Calculations on the surface reaction CCO_ads → C2_ads + O_ads on Mo(110) with 10.7 × 10¹⁴ cm⁻² of preadsorbed O (supercell area of 1.12 nm²) with RPBE//rev-vdW-DF2 (remark: the layer rearranges into a higher form than its reference, and a lower one may exist; the layer has a lower arrangement that the search missed; the barrier may be too high, as the path starts above the reactants' lowest state) yield a reverse reaction barrier with respect to separately adsorbed products of 2.23 eV.